Crystal; Space group; Case; Theory; Remark; Result
rock-salt SnSb; Fm-3m, cubic; -1% [001] uniaxial strain; MACE-MPA-0 (machine-learned potential); -; "energy relative to the unstrained cell 1.125 meV/atom; uniaxial stress, positive in tension -1.253 GPa"
2H-SiC; P63mc; started as wurtzite; r²SCAN; doubtful: it includes the strain energy of another functional's geometry; energy relative to the R3m structure 3.44 meV/atom
tetragonal InGa4As2Sb3; I-4m2, tetragonal; +0.8% equibiaxial strain in (001); r²SCAN; doubtful: the gap is so narrow that the bands may be crossed or inverted; computed smallest direct gap 0.139 eV
trigonal ordered In0.25Ga0.75Se; P3m1, trigonal; +1.5% [11-20] uniaxial strain; PBE0@PBE; -; computed band gap 1.77 eV